Computed values

Crystal; Space group; System; Theory; Remark; Result; lab value
tetragonal MgZrAg; P4/nmm; -; AM05; -; density of states within about 0.2 eV of the Fermi level 0.381 states/eV per atom; -
hexagonal TaSe2; P-6m2; under biaxial strain of -2% in the (0001) plane; rVV10; -; "density of states within about 0.4 eV of the Fermi level 0.670 states/eV per atom; energy relative to the unstrained cell 11.32 meV/atom; mean in-plane stress, positive in tension -4.114 GPa"; -
tetragonal WRu5Al4; P4/mmm; -; hybrid DFT (HSE06); -; density of states within about 0.2 eV of the Fermi level 0.464 states/eV per atom; -
cubic HfRuSn; F-43m; -; SCAN; -; "density of states within about 0.2 eV of the Fermi level 1.322 states/eV per atom; mean Fermi velocity 3.166 10⁵ m/s"; -
BaCa3Se4; P63/mmc; -; DFT-PBEsol; -; volume 27.4 Å³ per atom; -
rhombohedral ordered CaS0.5Se0.5; R-3m; under biaxial strain of -0.75% in the (0001) plane; DFT-PBEsol; -; volume 23.6 Å³ per atom; -
rhombohedral ordered GaTe0.5Se0.5; R-3m; +4.5% shear deformation between [11-20] and [1-100]; hybrid DFT (HSE06); -; "density of states within about 0.2 eV of the Fermi level 0.377 states/eV per atom; mean Fermi velocity 9.881 10⁵ m/s; energy relative to the unstrained cell 3.274 meV/atom; shear stress 0.949 GPa"; -
tetragonal Cs3AuBr2; I4/mmm; constrained to the Cs3AuI2 lattice; DFT (r2SCAN); -; "lowest optical phonon at the zone centre (negative if imaginary) 20.04 cm⁻¹; mean electronic relative permittivity 2.567; long-wavelength refractive index (mean over directions) 1.602; birefringence (extraordinary less ordinary index) -0.015"; -
B1 ZrN; -; under biaxial strain of -1.5% in the (111) plane; hybrid DFT (HSE06); -; calculated band gap 0.00 eV; unstrained ZrN (NaCl type, Fm-3m): band gap = 0 eV (a metal, no gap)
tetragonal VPtO4; I41md; -; DFT-PBEsol; not the ground state; lowest optical phonon at the zone centre (negative if imaginary) 136.3 cm⁻¹; -
tetragonal ZrTi3Co4Si4; I4mm; -; SevenNet-0 (machine-learned potential); doubtful: it relaxed to a cell whose proportions differ from the given one's by over 8%; bulk modulus 143 GPa; -
hexagonal Mg4IrAuIn2; P-6m2; -; HSE12s; -; calculated band gap 0.00 eV; -